First-principles data

Task: estimate the HSE06 hybrid DFT result for Ca3H5Br (space group Cmcm).
Answer: calculated E_gap 3.11 eV

Q: What does HSE06 hybrid DFT give for Ba2Ni2US5 (space group C2/m)?
A: The calculated E_gap is 1.12 eV.

Task: estimate the r2SCAN+rVV10 result for SrCu2F8 (space group C2/m).
Answer: calculated E_gap 1.16 eV

Task: estimate the HSE06 hybrid DFT result for SrLa2O4 (space group Cmcm).
Answer: calculated E_gap 4.05 eV

Task: estimate the HSE06 hybrid DFT result for CsRbK2OCl2 (space group I4mm).
Answer: calculated E_gap 2.32 eV

Q: What does HSE06 hybrid DFT give for CaAg2GeS4 (space group I-42m)?
A: The calculated E_gap is 1.03 eV.

Task: estimate the HSE06 hybrid DFT result for NiFeN (space group P4/mmm).
Answer: calculated E_gap 0.00 eV

Task: estimate the GW (G0W0@r2SCAN) result for Ba2PtHfO6 (space group Fm-3m).
Answer: calculated E_gap 3.74 eV

Q: What does HSE06 hybrid DFT give for Ta2NiSe4S2 (space group C2/m)?
A: The calculated E_gap is 0.00 eV.

Q: What does HSE06 hybrid DFT give for RbHBrCl (space group Cm)?
A: The calculated E_gap is 5.89 eV.

Task: estimate the HSE06 hybrid DFT result for LaRuGeF (space group P4/nmm).
Answer: calculated E_gap 0.00 eV

Task: estimate the HSE06 hybrid DFT result for TlPb2AlF8 (space group P-1).
Answer: calculated E_gap 5.33 eV

Task: estimate the r2SCAN meta-GGA result for Li2BiWO6 (space group R3).
Answer: calculated E_gap 0.00 eV

Q: What does HSE06 hybrid DFT give for CrSO4·5H2O (space group P-1)?
A: The calculated E_gap is 4.13 eV.

Q: What does HSE06 hybrid DFT give for Ba2BiV2O7(PO4) (space group P21/c)?
A: The calculated E_gap is 4.55 eV.

Task: estimate the HSE06 hybrid DFT result for NaCaLuH6 (space group P-6).
Answer: calculated E_gap 4.23 eV